Simulation summary

When B2Al2PAs3 (Cm) is calculated with AFQMC, the cohesive energy is 4.152 eV/atom.